The added Zr atom (originally bonded to 6 F) carrying 2 NH2 (the surface has 2 F fewer) on β-ZrF4(100) with one added ZrF4 unit (1.54 nm² cell) was studied in r2SCAN+rVV10 (remark: a state may be metastable), where its atoms-in-molecules (AIM) Bader charge of Zr equals 2.74 e, its total Bader charge of the ligands equals -1.05 e, its outward atomic displacement of Zr equals 0.20 angstrom, its shortest Zr-surface bond distance, d_min equals 2.13 angstrom and its remaining back-bond count of the Zr atom to the surface equals 3.

Within r2SCAN+rVV10, a Zr atom occupying a Sb lattice site (Zr_{Sb}) in orthorhombic diantimony triselenide in Pnma, #62 (4c Wyckoff site, 5 Se neighbors, mean distance 2.84 Å) is found to have a Bader charge of the Zr atom in charge state +1 of 2.02 e and a Bader charge of the Zr atom in charge state -1 of 2.00 e.